First-principles data

Crystal	Symmetry	Method	Lowest optical phonon at the zone centre (negative if imaginary) [cm⁻¹]
YAu3Si2	P6/mmm	HSE06	-50.59
Al2 Pd3 Sn3	R-3m, no. 166	PET-OMAD-S (machine-learned potential)	-96.97
CdZnTe2	R3m	r2SCAN	35.27
C3 Pb1 Ti4	P6_3/mmc, no. 194	PET-OMAD-S (machine-learned potential)	39.45